Calculated properties

Compound, Symmetry, System, Theory, Remark, Result
AgSnY, #186, neutral vacant tin site, r2SCAN+rVV10, -, net moment change per monovacancy (ΔM_vac) 0.00 Bohr magnetons
Al3TaZr4, #140, -, r2SCAN, -, D_calc 6.53 g/cm^3; signed distance to the hull of all other phases (positive above) 37 meV per atom; E_coh 5.60 eV/atom; DOS at EF 0.60 per eV per atom
Ag2BaS4Sn, #23, -, r2SCAN+rVV10, -, heat of formation -0.9 eV/atom
As3In4P, #25, -, r2SCAN, -, compression modulus 60 GPa
Cu16Mg7O32V, #8, -, r2SCAN+U, the magnetic order is undecided, "max. atomic moment 0.56 Bohr magnetons; Js 0.06 T; magnitude of the spin polarisation P at the Fermi energy 100 %; lowest energy among non-FM spin configurations, referenced to FM 0.0 meV per magnetic atom"
AsInO3, #160, -, HSE06+D3, -, calculated lowest direct bandgap 5.29 eV; calculated band gap including spin-orbit coupling 4.54 eV; D_calc 5.21 g/cm^3; signed distance to the hull of all other phases (positive above) 48 meV per atom
Ga2InN3, #186, neutral vacant gallium site, r2SCAN, -, net moment change per monovacancy (ΔM_vac) 0.00 Bohr magnetons
F3RbSn, #148, -, rev-vdW-DF2, -, calculated band gap Eg 3.8 eV
BaCdS2, #62, -, HSE06, -, calculated band gap Eg 2.7 eV
DyTh2, P-3m1, -, r2SCAN, -, D_calc 10.81 g/cm^3; signed distance to the hull of all other phases (positive above) 33 meV per atom; DOS at EF 1.07 per eV per atom
Sc3SeTe2, #12, -, r2SCAN, -, D_calc 5.46 g/cm^3; signed distance to the hull of all other phases (positive above) 63 meV per atom; E_coh 4.64 eV/atom; DOS at EF 0.40 per eV per atom
Ba7Cu24O32Zr, #1, -, PBEsol, -, cell volume per atom 14 Å3/atom